First-principles data

| Crystal | Case | Method | Remark | ²⁷Al CQ [MHz] | Site spin magnetisation (Voronoi-cell integration) [electrons] |
|---|---|---|---|---|---|
| AlN | O-Zr pair (O_N–Zr_Al), charge 0, spin 1, about Cs symmetry, nucleus: Al with 3 N at 1.88 to 1.93 Å and 1 O at 1.97 Å, 2.76 Å from the atom with the most spin | PBEsol on HSE06 geometries | the ground state is unsure | 12.1 | 0.186 |